DFT results

## (-101) twinning interface in monoclinic ZrO2
r2SCAN results
shortest O-O distance: 2.51 Å
shortest O-Zr distance: 2.05 Å
shortest Zr-Zr distance: 3.32 Å